Simulation summary

crystal  symmetry  case  theory  remark  result
RuSi  Pm-3m  Nb substitutional on Ru  r²SCAN  not checked against measurements; may not be converged with the cell's size  Nb impurity formation energy, referenced to bulk Nb and bulk Ru 1.52 eV
amorphous gallium zinc oxide with an atomic Ga:Zn ratio of 2:1  -  Ga atom (bonded to 4 O; to 5 O without the defect; 2.25 Å from the defect) at an O vacancy (charge +2; the missing O was bonded to 3 Ga; nearest metals Ga at 2.3 Å, Ga at 2.4 Å, Ga at 2.7 Å, Zn at 2.9 Å and Ga at 3.1 Å)  r²SCAN  not checked against measurements; a learned potential made the glass; includes a lasting rearrangement of the glass; without the cell's charged background, about 0.2 eV higher per unit of positive charge; with the core hole its sign may differ  Ga 1s XPS binding energy shift (initial-state approximation) referenced to the mean of all Ga sites in the defect-free film 0.36 eV; initial-state chemical shift of the Ga 1s XPS binding energy from the same atom's defect-free value 0.52 eV
a single Sn adatom on Mo(110), with half a layer of O in threefold hollows (2×1)  -  unreacted with the surface  RPBE  the same calculation in r2SCAN+rVV10 missed its lab check  energy gain on adsorption of an isolated atom, E(slab) + E(free atom) − E(adatom/slab) 2.81 eV
4H-SiC  -  Sc substitutional on Si next to a Sc substitutional on Si, kk configuration on Si sites, total magnetic moment 0 μ_B for q = 0 and 1 μ_B for q = -1, metastable configuration for q = -1  HISS  the spin is unsure; may be a broken-symmetry spin state  ΔQ in the one-dimensional configuration coordinate diagram (0/-1) 1.10 amu^½ Å; peak atomic displacement for the 0/-1 charge-state pair 0.13 Å